compound, system, theory, shortest bond from adsorbate S to surface Ru [Å]
"EtSH adsorbed on Ru(0001), with a quarter layer of O in hcp hollows (2×2)", "non-dissociative adsorption, θ = 0.99 nm⁻²", rev-vdW-DF2, 2.41